Calculated properties

| Compound | Space group | System | Theory | Result |
|---|---|---|---|---|
| BaAgAlF₆ | P312, no. 149 | at 6 GPa | DFT (r2SCAN) | volume per atom 15 Å3/atom |
| SrBF₅ | Pmn2₁, no. 31 | - | DFT (r2SCAN) | median optical excitation energy 18.40 eV |